DFT results

Formula, Symmetry, System, Method, Remark, Isotropic part of the nitrogen-14 hyperfine tensor [MHz], Axial part b of the ¹⁴N hyperfine interaction (A∥ = a_iso + 2b) [MHz], e²Qq/h (¹⁴N) [MHz], ∫(ρ↑ − ρ↓) dV over the atom's Voronoi cell [electrons]
N2 O1 Si2, Cmc21, "F–F complex (F(O)–F(O)), charge -1, spin 1/2, about Cs symmetry, nucleus: N with 3 Si at 1.72 to 1.77 Å, 1.77 Å from the atom with the most spin, mean of 2 alike", PBEsol on HSE06 geometries, this charge is never the stable one, 17.7, 1.62, -2.30, 0.041